{"compound": "tetragonal V2PdCu", "space_group": "P4/mmm", "method": "DFT-LDA", "C13 [GPa]": 178.2, "C33 [GPa]": 327.4, "C44 [GPa]": 132.2, "VRH Poisson's ratio": 0.340}
{"compound": "rhombohedral CdZn3Se3Te", "space_group": "R3m", "method": "MACE-MPA-0 (machine-learned potential)", "C44 [GPa]": 17.40, "VRH Poisson's ratio": 0.319, "longitudinal wave velocity of the polycrystalline aggregate [km s⁻¹]": 3.787, "S-wave velocity of the polycrystalline material [km s⁻¹]": 1.953, "ΘD (elastic) [K]": 217.7}
{"compound": "monoclinic MoIrCo", "space_group": "P2_1/m", "method": "r2SCAN meta-GGA", "bulk modulus B0 [GPa]": 312}
{"compound": "monoclinic TaNbBi2P2", "space_group": "Pm", "method": "SevenNet-l3i5 (machine-learned potential)", "remark": "doubtful: it relaxed to a cell whose proportions differ from the given one's by over 8%; without LO-TO splitting", "highest Γ-point phonon frequency [cm^-1]": 361}
{"compound": "tetragonal AlSiTaO6", "space_group": "P4_2nm", "method": "GGA-PBEsol", "E_f [eV/atom]": -2.89}
{"compound": "CoNiCu9Al", "space_group": "P3m1", "method": "r2SCAN meta-GGA", "density of electronic states g(E) within roughly 0.4 eV on either side of the Fermi level [states/eV per atom]": 0.391, "spin polarization P close to the Fermi level [%]": -10.58, "highest spin moment of any atom [μB]": 1.888}
{"compound": "monoclinic Cu2HgSiS3Se", "space_group": "Cm", "method": "MACE-MPA-0 (machine-learned potential)", "shear modulus (VRH average) [GPa]": 22.81, "polycrystalline Young's modulus (Hill) [GPa]": 61.30, "VRH Poisson's ratio": 0.344, "longitudinal wave velocity of the polycrystalline aggregate [km s⁻¹]": 4.237, "S-wave velocity of the polycrystalline material [km s⁻¹]": 2.068, "ΘD (elastic) [K]": 252.1}
{"compound": "V6N", "space_group": "P-31m", "method": "SevenNet-l3i5 (machine-learned potential)", "E_f [eV/atom]": -0.38}
{"compound": "tetragonal TaZrCo4Mo2", "space_group": "P-4m2", "system": "at the lattice parameters of TaNbCo4Mo2", "method": "r2SCAN meta-GGA", "average nearest-neighbor distance [angstrom]": 2.570, "mean bond length between the Zr site and its 8 nearest neighbours [angstrom]": 2.615}
{"compound": "NaInGeS4", "space_group": "I-4", "method": "r2SCAN meta-GGA", "atomic volume [Å³ per atom]": 26.6}
{"compound": "cubic HfMnRhCo", "space_group": "F-43m", "method": "WC", "E_f [eV/atom]": -0.41}
{"compound": "chalcopyrite lithium indium telluride", "space_group": "I-42d", "method": "r2SCAN meta-GGA", "atomic volume [Å³ per atom]": 33.4}
{"compound": "orthorhombic AlMo5", "space_group": "Cmmm", "system": "(010)-plane biaxial strain: -0.75%", "method": "HSE06 hybrid DFT", "atomic volume [Å³ per atom]": 15.1}
{"compound": "monoclinic TaPt2Se3Te3", "space_group": "Cm", "system": "pressure: 4 GPa", "method": "HISS", "calculated electronic band gap [eV]": 0.00}
{"compound": "tetragonal AgRuNi2C", "space_group": "P4/mmm", "method": "HSE06 hybrid DFT", "E_f [eV/atom]": 0.29}
{"compound": "monoclinic Mg8TiSi3S16", "space_group": "Pm", "method": "GGA-PBEsol", "atomic volume [Å³ per atom]": 19.9}
{"compound": "monoclinic C2H2Cl4", "space_group": "P2_1/c", "system": "pressure: 1 GPa", "method": "r²SCAN+D3(BJ)", "cell length a [angstrom]": 8.579, "b lattice parameter [angstrom]": 10.24, "cell parameter along the c axis [angstrom]": 11.99, "density [g/cm³]": 2.118, "average nearest-neighbor distance [angstrom]": 1.430, "minimum first-shell coordination distance d_min of C [angstrom]": 1.088}
{"compound": "hexagonal KScO2", "space_group": "P6_3/mmc", "system": "pressure: 10 GPa", "method": "r2SCAN meta-GGA", "C33 [GPa]": 272.5, "C44 [GPa]": 67.36, "VRH Poisson's ratio": 0.268, "longitudinal wave velocity of the polycrystalline aggregate [km s⁻¹]": 8.326, "S-wave velocity of the polycrystalline material [km s⁻¹]": 4.686, "ΘD (elastic) [K]": 665.3}
{"compound": "orthorhombic Lu2AuCu", "space_group": "Pmc2_1", "method": "HSE06 hybrid DFT", "E_f [eV/atom]": -0.58}
{"compound": "tetragonal PdCuSn4", "space_group": "P4/mmm", "system": "-0.75% uniaxial deformation along [001]", "method": "GGA-PBEsol", "atomic volume [Å³ per atom]": 21.9}
{"compound": "2H-SnS2", "space_group": "P-3m1", "system": "+3.6% shear strain between [1-100] and [11-20]", "method": "r²SCAN+D3(BJ)", "average electron effective mass [mₑ]": 0.43}
{"compound": "orthorhombic In4AlP3Sb2", "space_group": "Imm2", "system": "at the lattice parameters of Ga4AlP3Sb2", "method": "HSE06 hybrid DFT", "calculated direct gap Eg,dir [eV]": 1.044}
{"compound": "Sr2Zn2InGa5", "space_group": "C2", "method": "GGA-PBEsol", "density of electronic states g(E) within roughly 0.2 eV on either side of the Fermi level [states/eV per atom]": 0.347}
{"compound": "Al4NAs3", "space_group": "Amm2", "method": "r2SCAN meta-GGA", "atomic volume [Å³ per atom]": 19.2}